First-principles data

transition-state theory on rev-vdW-DF2//r2SCAN+rVV10 (no better than guessing on published processes) run on bare Si(100), with buckled dimers (p(2×2)) versus amorphous Si3N4 with 4.3 NH2 and 4.3 NH per nm², initial uptake of SiCl4 with no inhibitor, precursor pressure of 10 Pa (remark: this method missed its lab check on sticking probabilities; first steps on ideal surfaces, not a film's selectivity; one patch of a glass that a learned potential made; the slab has a lower form; this approach missed its lab check on selectivity; uptake on Si3N4 may be too low; uptake on bare Si may be too low) finished: log10 of the ratio of the uptake rate on bare Si to that on Si3N4 at 400 °C = 0.2, log10 of the ratio of the uptake rate on bare Si to that on Si3N4 at 500 °C = 0.0